Calculated properties

A (0001)-oriented surface of BaGeTeO6 (P312) (on: cation) was studied in r2SCAN, where its adsorption energy for H2O bound to a cationic metal or metalloid centre equals -1.12 eV, its adsorption energy for NH3 bound to a cationic metal or metalloid centre equals -0.86 eV and its E_ads(H2O) − E_ads(NH3) on a metal or metalloid ion equals -0.26 eV. Within r2SCAN+U, a (10-1)-oriented surface of iron monoxide (C2/c) is found to have an adsorption energy for H2O bound to a cationic metal or metalloid centre of -0.49 eV, an adsorption energy for NH3 bound to a cationic metal or metalloid centre of -0.55 eV and an E_ads(H2O) − E_ads(NH3) on a metal or metalloid ion of 0.07 eV.